Crystal & Space group & Theory & Lowest ω$_{opt}$(Γ) (< 0 if imaginary) [cm⁻¹] \\
\hline
Mg2Au4AgAl & R-3m & PBEsol & 46.05 \\